We ran PBEsol+SOC on a Ta$_2$Co$_6$B(111) slab [Fm$\bar{3}$m, No. 225] (4.2-Å-thick slab) and found that its net magnetic moment is 0.32 μB per atom.
We ran HSE06+D3(BJ) on a sheet of low-temperature CrI$_3$ (2-layer slab) and found that its net magnetic moment is 0.75 μB per atom.